WN (P63mc), -3.6% biaxial strain in the (0001) plane, other dimensions held by SCAN → calculated bandgap energy 0.00 eV
HfC (Fm-3m, no. 225), at the lattice parameters of TaC by SCAN → calculated bandgap energy 0.00 eV
InScAlAs3 (Imm2, no. 44) by GGA-PBEsol → calculated bandgap energy 0.88 eV
Rb2TaNbO6 (Fm-3m, no. 225), at the lattice parameters of K2TaNbO6 by HSE06@PBE → calculated bandgap energy 3.59 eV
ZrO2 (P42/nmc), +3% biaxial strain in the (001) plane by GW (G₀W₀@PBE) → calculated bandgap energy 4.85 eV; vs expt.: unstrained ZrO2 (tetragonal, P42/nmc): band gap 5.8 eV
InGa2N3 (C222_1, no. 20) by RPBE → calculated bandgap energy 1.02 eV
SnHfO4 (P-42_1m, no. 113) by GGA-PBEsol → calculated bandgap energy 2.57 eV
CdGa2SiO6 (P-6m2, no. 187) by GGA-PBEsol → calculated bandgap energy 0.00 eV